Simulation summary

clean (001) face of TiSi$_2$ in the C54 structure, O atom (in C3CoO3; bonded to C) of reacted Co(CO)3(NO) (split into C3CoO3 (on Si and Ti), N (on Si and Ti) and O (on Si and Ti)), coverage 0.64 × 10¹⁴ cm⁻² / r2SCAN+rVV10 (remark: the thin slab distorts; the surface is metastable, as it has a lower form; other products may be lower) / d(O–C): 1.15 Å / z − z(top heavy atom of the adsorbate-free surface): 3.2 Å